Calculated properties

[DFT-PBE] FeB-type HfSi (Pnma, No. 62), (100) surface, 17.2 Å thick film: near-Fermi-level density of states (DOS, window half-width ≈ 0.2 eV) = 0.464 states/eV per atom
[optB88-vdW] platinum nickel telluride (PtNiTe2) (P-3m1, No. 164), (10-10) surface, 14.5 Å thick film: near-Fermi-level density of states (DOS, window half-width ≈ 0.2 eV) = 0.669 states/eV per atom
[DFT-PBEsol] Mo-Ru compound MoRu3 (P6_3/mmc, No. 194), (0001) surface, 10.7 Å thick film: near-Fermi-level density of states (DOS, window half-width ≈ 0.2 eV) = 0.905 states/eV per atom
[DFT-PBEsol] TaC, (110) film, about 8 Å thick, with Zr for the outermost Ta: near-Fermi-level density of states (DOS, window half-width ≈ 0.2 eV) = 0.248 states/eV per atom